DFT results

The reaction RuO4 → RuO3* + O* at a full inhibitor layer of ethanethiol (bound by EtSH → C2H5S* + ½ H2; 6.1 per nm²), less one molecule per cell, on bare Cu(111) (1.48 nm² cell) was studied in rev-vdW-DF2//r2SCAN+rVV10 (remark: not checked against measurements), where its energy of the adsorbed products relative to the separated reactants equals -1.53 eV.
the surface reaction SiFCH$_3$(ad) → CH$_3$(ad) + SiF(ad) on Si-terminated TiSi$_2$(021) (C49 phase, axis order a < c < b) was studied in r2SCAN+rVV10//rev-vdW-DF2 (remark: not checked against measurements), where its ΔE$_{rxn}$ (species adsorbed separately) equals -0.45 eV.
Within RPBE//rev-vdW-DF2, the NO(a) → N(a) + O(a) dissociation step on the Si-terminated (112) facet of tetragonal MoSi$_2$ (remark: not checked against measurements; the surface itself rearranges) is found to have a ΔE$_{rxn}$ (species adsorbed separately) of -2.53 eV.
Within r2SCAN+rVV10//rev-vdW-DF2, AlFI$_3$_ad → AlFI$_2$_ad + I_ad on Al-terminated γ-TiAl (110) (remark: this method puts whole depositions too far uphill; the slab's lower magnetic state isn't used) is found to have a ΔE$_{rxn}$ (species adsorbed separately) of -0.71 eV.